Simulation summary

Q: What does PET-OMAD-S (machine-learned potential) give for Al2Ga2P3Sb (Cmm2, orthorhombic)?
A: The aggregate shear-wave velocity V_S is 3.183 km s⁻¹ and the θ_D from the mean sound velocity is 375.3 K.

Q: What does HSE give for ZnBeGe2As4 (I-4, tetragonal)?
A: The volume is 21.2 A^3/atom.

Task: estimate the GGA-PBEsol result for Zn2CdSeS2 (Cc, monoclinic).
Answer: volume 21.9 A^3/atom

Q: What does DFT-LDA give for Ni2VIn3Se6 (P-62m, hexagonal)?
A: The E_f is -0.25 eV/atom.

Q: What does HSE give for AlMgSc (Imma, orthorhombic) (remark: without LO-TO splitting)?
A: The highest phonon wavenumber at q = 0 (without LO–TO splitting) is 437 cm^-1.

Q: What does r²SCAN give for Al3NP2 (P3m1, trigonal) ((0001)-plane biaxial strain: -2%) (remark: without LO-TO splitting)?
A: The highest phonon wavenumber at q = 0 (without LO–TO splitting) is 695 cm^-1.

Task: estimate the r²SCAN result for Li2RbCsBr4 (Amm2, orthorhombic).
Answer: volume 33.2 A^3/atom

Q: What does GGA-PBEsol give for Al2GaIn5O12 (P1, triclinic) (+3% biaxial (100) strain at constant perpendicular cell length) (remark: without LO-TO splitting)?
A: The highest phonon wavenumber at q = 0 (without LO–TO splitting) is 645 cm^-1.